DFT results

When conduction electrons in ordered Sr0.5Ca0.5TiO3 (space group No. 26) is calculated with r2SCAN + SOC, the Seebeck coefficient at 600 K (doping 1e+18 per cm³) is -728 μV/K, the Seebeck coefficient at 600 K (doping 1e+19 per cm³) is -530 μV/K, the Seebeck coefficient at 600 K (doping 1e+20 per cm³) is -339 μV/K and the Seebeck coefficient at 600 K (doping 1e+21 per cm³) is -167 μV/K. When holes in Zn4P6ON12 (space group No. 217) is calculated with HSE06 + SOC, the Seebeck coefficient at 600 K (doping 1e+18 per cm³) is 797 μV/K, the Seebeck coefficient at 600 K (doping 1e+19 per cm³) is 599 μV/K, the Seebeck coefficient at 600 K (doping 1e+20 per cm³) is 401 μV/K and the Seebeck coefficient at 600 K (doping 1e+21 per cm³) is 203 μV/K. We ran r2SCAN + SOC on holes in MgZn2Se3 (space group No. 9) and found that its Seebeck coefficient at 600 K (doping 1e+18 per cm³) is 635 μV/K, its Seebeck coefficient at 600 K (doping 1e+19 per cm³) is 438 μV/K, its Seebeck coefficient at 600 K (doping 1e+20 per cm³) is 248 μV/K and its Seebeck coefficient at 600 K (doping 1e+21 per cm³) is 102 μV/K. When holes in Ca2Ag3TaO6 (space group C2/m) is calculated with HSE06 + SOC, the Seebeck coefficient at 600 K (doping 1e+18 per cm³) is 843 μV/K, the Seebeck coefficient at 600 K (doping 1e+19 per cm³) is 644 μV/K, the Seebeck coefficient at 600 K (doping 1e+20 per cm³) is 446 μV/K and the Seebeck coefficient at 600 K (doping 1e+21 per cm³) is 246 μV/K. We ran r2SCAN + SOC on electrons in K4SrU3O12 (space group Im-3m) (remark: The undoped crystal's own electrons and holes change the coefficient by 10 μV/K or more up to 10¹⁸ per cm³ at 900 K, and the second set's often at heavier doping and lower temperature too. Those values hang on the gap, and on giving electrons and holes the same relaxation time. r2SCAN usually makes a gap too narrow; The electrons are so heavy that they may hop rather than move in bands, which the calculation assumes) and found that its Seebeck coefficient at 600 K (doping 1e+18 per cm³) is -846 μV/K, its Seebeck coefficient at 600 K (doping 1e+19 per cm³) is -648 μV/K, its Seebeck coefficient at 600 K (doping 1e+20 per cm³) is -450 μV/K and its Seebeck coefficient at 600 K (doping 1e+21 per cm³) is -255 μV/K. When conduction electrons in K2PtH4 (space group No. 136) is calculated with HSE06 + SOC, the Seebeck coefficient at 600 K (doping 1e+18 per cm³) is -713 μV/K, the Seebeck coefficient at 600 K (doping 1e+19 per cm³) is -515 μV/K, the Seebeck coefficient at 600 K (doping 1e+20 per cm³) is -318 μV/K and the Seebeck coefficient at 600 K (doping 1e+21 per cm³) is -134 μV/K. When holes in MgZn2O3 (space group No. 44) is calculated with r2SCAN + SOC, the Seebeck coefficient at 600 K (doping 1e+18 per cm³) is 756 μV/K, the Seebeck coefficient at 600 K (doping 1e+19 per cm³) is 558 μV/K, the Seebeck coefficient at 600 K (doping 1e+20 per cm³) is 364 μV/K and the Seebeck coefficient at 600 K (doping 1e+21 per cm³) is 190 μV/K. We ran r2SCAN + SOC on holes in La2ScRhO6 (space group P21/c) (remark: The holes are so heavy that they may hop rather than move in bands, which the calculation assumes) and found that its Seebeck coefficient at 600 K (doping 1e+18 per cm³) is 803 μV/K, its Seebeck coefficient at 600 K (doping 1e+19 per cm³) is 605 μV/K, its Seebeck coefficient at 600 K (doping 1e+20 per cm³) is 408 μV/K and its Seebeck coefficient at 600 K (doping 1e+21 per cm³) is 215 μV/K. We ran r2SCAN + SOC on holes in cubic strontium hafnate (space group No. 221) and found that its Seebeck coefficient at 600 K (doping 1e+18 per cm³) is 821 μV/K, its Seebeck coefficient at 600 K (doping 1e+19 per cm³) is 623 μV/K, its Seebeck coefficient at 600 K (doping 1e+20 per cm³) is 425 μV/K and its Seebeck coefficient at 600 K (doping 1e+21 per cm³) is 232 μV/K. When conduction electrons in Pb2(BO3)Br (space group No. 150) is calculated with r2SCAN + SOC, the Seebeck coefficient at 600 K (doping 1e+18 per cm³) is -695 μV/K, the Seebeck coefficient at 600 K (doping 1e+19 per cm³) is -497 μV/K, the Seebeck coefficient at 600 K (doping 1e+20 per cm³) is -301 μV/K and the Seebeck coefficient at 600 K (doping 1e+21 per cm³) is -124 μV/K. We ran r2SCAN + SOC on holes in KNOF2 (space group No. 62) (remark: The holes are so heavy that they may hop rather than move in bands, which the calculation assumes) and found that its Seebeck coefficient at 600 K (doping 1e+18 per cm³) is 899 μV/K, its Seebeck coefficient at 600 K (doping 1e+19 per cm³) is 701 μV/K, its Seebeck coefficient at 600 K (doping 1e+20 per cm³) is 502 μV/K and its Seebeck coefficient at 600 K (doping 1e+21 per cm³) is 302 μV/K. We ran r2SCAN + SOC on conduction electrons in cubic magnesium stannide (remark: The undoped crystal's own electrons and holes change the coefficient by 10 μV/K or more up to 10¹⁹ per cm³ at 300 K, up to 10²⁰ at 600 K and up to 10²⁰ at 900 K, and the second set's often at heavier doping and lower temperature too. Those values hang on the gap, and on giving electrons and holes the same relaxation time. r2SCAN usually makes a gap too narrow. HSE06 gives these bands a gap of 0.03 eV) and found that its Seebeck coefficient at 600 K (doping 1e+18 per cm³) is -52 μV/K, its Seebeck coefficient at 600 K (doping 1e+19 per cm³) is -93 μV/K, its Seebeck coefficient at 600 K (doping 1e+20 per cm³) is -173 μV/K and its Seebeck coefficient at 600 K (doping 1e+21 per cm³) is -82 μV/K.